elpasolite-type K2LiFeF6, Cl dopant on a F site, 1 of 24 replaced | r2SCAN+rVV10 | net spin magnetic moment per cell 20 μ_B | largest single-site spin moment (m_max) 4.157 μ_B